Simulation summary

With r²SCAN+rVV10, we obtain for TiNa$_{4}$Se$_{4}$ (C2/c, monoclinic) a Bader partial charge averaged over Na sites of 0.85 e, a Bader partial charge averaged over Ti sites of 1.67 e and a Bader partial charge averaged over Se sites of -1.27 e.
Calculations on Pb$_{4}$Tl$_{3}$ (I4/mmm, tetragonal) with r²SCAN yield a Bader partial charge averaged over Tl sites of 0.01 e and a Bader partial charge averaged over Pb sites of -0.01 e.
Calculations on Ag$_{2}$CuPd$_{6}$ (Fmmm, orthorhombic) with r²SCAN yield a Bader partial charge averaged over Pd sites of -0.08 e, a Bader partial charge averaged over Cu sites of 0.28 e and a Bader partial charge averaged over Ag sites of 0.10 e.
Calculations on Ti$_{8}$Sr$_{12}$O$_{27}$ (P$\bar{1}$, triclinic) with r²SCAN+U yield a Bader partial charge averaged over Sr sites of 1.60 e, a Bader partial charge averaged over Ti sites of 2.26 e and a Bader partial charge averaged over O sites of -1.38 e.
With r²SCAN+rVV10, we obtain for Mn2SnTe4 (Pnma) a Bader partial charge averaged over Mn sites of 1.02 e, a Bader partial charge averaged over Sn sites of 0.80 e and a Bader partial charge averaged over Te sites of -0.71 e.
Calculations on PuMnCeO$_{6}$ (P4$_{2}$nm, tetragonal) with r²SCAN+U yield a Bader partial charge averaged over Ce sites of 2.41 e, a Bader partial charge averaged over Mn sites of 1.88 e, a Bader partial charge averaged over Pu sites of 2.60 e and a Bader partial charge averaged over O sites of -1.15 e.
Calculations on NbTa$_{2}$Hf (Immm, orthorhombic) with r²SCAN yield a Bader partial charge averaged over Hf sites of 0.86 e, a Bader partial charge averaged over Ta sites of -0.31 e and a Bader partial charge averaged over Nb sites of -0.23 e.
Calculations on Y(HCO$_{2}$)$_{3}$ (R3m, rhombohedral) with r²SCAN yield a Bader partial charge averaged over Y sites of 2.37 e, a Bader partial charge averaged over H sites of 0.14 e, a Bader partial charge averaged over C sites of 1.67 e and a Bader partial charge averaged over O sites of -1.30 e.